{"compound": "rutile tin(IV) oxide", "system": "Zn incorporated on the Sn sublattice, charge -2, atom: Sn with 6 O at 2.01 to 2.10 Å, 3.1 Å from the defect", "method": "HSE06 ΔSCF on r²SCAN geometries", "remark": "such values missed their lab check, which had only other elements", "Sn 3d core-level shift relative to the perfect crystal [eV]": -0.99}